compound, symmetry, case, functional, remark, result, experiment
BaCo2P2O8, R-3, "neutral point defect V_{O} (4-fold site), supercell of 52 atoms", DFT-r2SCAN, -, total spin magnetic moment of the cell 24 μB; maximum local spin moment 2.665 μB, -
Cu2InSn (001) surface, Pmmn, slab thickness = 14.3 Å, HSE12s, doubtful: it includes the strain energy of another functional's geometry, surface energy γ 0.81 J m-2, -
FrRb2TaTe4, I-42m, -, DFT-HSE06, -, computed largest energy gap near the Fermi level 2.075 eV; computed electronic gap between occupied and empty levels 2.075 eV, -
IrPdSi, F-43m, "neutral point defect Ir_{Si}, supercell of 48 atoms", HSE12, -, mean density of states in a window of roughly ±0.4 eV centred on EF 0.303 states/eV per atom, -
Ca2AgIn8, P4/mmm, "Ge substituting for In (site 2 of 3), 1 in 32", BEEF-vdW, -, mean density of states in a window of roughly ±0.4 eV centred on EF 0.445 states/eV per atom, -
NaCdAs, F-43m, "(110) surface, 9.2 Å film", HISS, -, ionization potential 4.05 eV, -
TaW4Mo5, P4/mmm, "(110) surface, 8.9 Å film", DFT-HSE06, -, E_vac − EF 4.77 eV, -
BaY2O4, Cmcm, "point defect F_{O} (next to 2 Y), 1 in every 16 substituted", DFT-HSE06, -, substitution energy E_sub 0.37 eV, -
In2Ga2S3Se, R3m, "neutral point defect V_{Se}, supercell of 32 atoms", HSE06+D3(BJ), -, computed largest energy gap near the Fermi level 1.010 eV; computed electronic gap between occupied and empty levels 1.010 eV, -
Sc2ZrZn, P4/mmm, "(110) surface, 4.5 Å film", HISS, -, mean density of states in a window of roughly ±0.2 eV centred on EF 0.761 states/eV per atom, -
Mn2FeInN, P4/mmm, "neutral point defect V_{Mn}, 30-atom supercell, referenced to the pure elements", DFT-HSE06, doubtful: it includes the strain energy of another functional's geometry, ΔEf -0.15 eV, -
Sc5As4Se (010) surface, Immm, slab thickness = 8.1 Å, r2SCAN+SOC, doubtful: it includes the strain energy of another functional's geometry, surface energy γ 0.71 J m-2, -
Sn2Ge5, Cm, -, DFT-r2SCAN, -, cell parameter a 7.286 angstrom; b-axis lattice constant 12.62 angstrom; c lattice constant 24.16 angstrom, -
Nb2W2S7Te, P3m1, "neutral point defect Te_{S} (site 1 of 7), 36-atom supercell, referenced to the pure elements", r2SCAN+D3(BJ), -, ΔEf 1.49 eV, -
V9S8, P1, "neutral point defect v_{V} (site 5 of 9), V-rich limit, 34-atom supercell", DFT-HSE06, doubtful: it includes the strain energy of another functional's geometry, ΔEf 2.33 eV, -
In2Ga2BAs5, R3m, "point defect Si_{As} (next to 1 Ga and 3 In), 20% Si substitution", DFT (LDA), -, mean density of states in a window of roughly ±0.4 eV centred on EF 0.164 states/eV per atom, -
Pd2Ni2GeSi, P4mm, -, DFT-r2SCAN, -, mean density of states in a window of roughly ±0.4 eV centred on EF 0.193 states/eV per atom, -
Sr2Lu2CP2, P-6m2, "neutral point defect V_{C}, -0.75% biaxial epitaxial strain on (0001) (ordered-phase indexing), 28-atom simulation cell", DFT-PBEsol, -, mean outward NN displacement Δr around the defect 0.110 angstrom; largest atomic shift in the host crystal 0.121 angstrom, -
ZrPt2Se5Te, Cm, "free-standing 2D crystal, 1-layer", HSEsol, -, computed band-gap energy 1.23 eV, -
BaIrCu, C2/m, "La substituting for Ba, 1 in 12", DFT-PBEsol, -, mean density of states in a window of roughly ±0.4 eV centred on EF 0.529 states/eV per atom, -
LaPd3RhHg, R3m, -, HSEsol, -, computed band-gap energy 0.00 eV, -
HfTaFe4, P-3m1, "neutral point defect V_{Fe} (site 2 of 3), 36-atom supercell, referenced to the pure elements", DFT-PBEsol, -, ΔEf 2.51 eV, -
Nb5BGe3, P6_3/mcm, "neutral point defect V_{Ge}, supercell of 36 atoms", DFT-r2SCAN, -, mean density of states in a window of roughly ±0.4 eV centred on EF 0.469 states/eV per atom, -
SiO2, P1, -, DFT-r2SCAN, -, E_form -3.01 eV atom⁻¹, SiO2 (α-tridymite): formation enthalpy = -909.06 kJ/mol (298 K)